DFT results

| compound | space group | case | theory | result |
|---|---|---|---|---|
| V2PtGa | P4/mmm | - | r2SCAN | unit-cell parameter a 3.692 angstrom; cell parameter along the c axis 4.079 angstrom; density ρ 10.95 g/cm³; mean nearest-neighbour distance 2.611 angstrom |
| GaInN₂ | No. 166 | under biaxial strain of +1.6% in the (10-10) plane | r2SCAN | unit-cell parameter a 3.130 angstrom; cell parameter along the c axis 15.72 angstrom; density ρ 7.835 g/cm³; mean nearest-neighbour distance 2.156 angstrom; shortest bond length from In to its first coordination sphere 2.313 angstrom; d_max from In to its first coordination shell 2.315 angstrom |
| CdZnSi2P4 | I-4 | - | HSE06 | unit-cell parameter a 5.541 angstrom; cell parameter along the c axis 10.51 angstrom; density ρ 3.684 g/cm³; mean nearest-neighbour distance 2.307 angstrom; average nearest-neighbor distance around P (CN = 4) 2.364 angstrom |
| Ga5P2As2Sb | R3m | +1% biaxial strain in the (10-10) plane | r2SCAN | unit-cell parameter a 4.005 angstrom; cell parameter along the c axis 49.73 angstrom; density ρ 4.882 g/cm³; mean nearest-neighbour distance 2.428 angstrom; shortest bond length from Ga to its first coordination sphere 2.365 angstrom; d_max from Ga to its first coordination shell 2.665 angstrom |
| Al₃NPAs | No. 44 | - | r2SCAN | unit-cell parameter a 3.676 angstrom; lattice constant b 3.679 angstrom; cell parameter along the c axis 15.14 angstrom; density ρ 3.257 g/cm³; mean nearest-neighbour distance 2.183 angstrom; shortest bond length from N to its first coordination sphere 2.025 angstrom |
| HfSnO | P3m1 | - | rVV10 | unit-cell parameter a 3.390 angstrom; cell parameter along the c axis 6.421 angstrom; density ρ 8.141 g/cm³; mean nearest-neighbour distance 2.456 angstrom |
| BaBS₃ | No. 1 | - | PBEsol | unit-cell parameter a 4.352 angstrom; lattice constant b 6.578 angstrom; cell parameter along the c axis 9.302 angstrom; density ρ 3.310 g/cm³; mean nearest-neighbour distance 2.084 angstrom |
| PbCuAsO₄ | No. 2 | under biaxial strain of -0.75% in the (001) plane | r2SCAN | unit-cell parameter a 4.830 angstrom; lattice constant b 5.801 angstrom; cell parameter along the c axis 8.033 angstrom; density ρ 6.396 g/cm³; mean nearest-neighbour distance 1.812 angstrom; shortest bond length from As to its first coordination sphere 1.680 angstrom |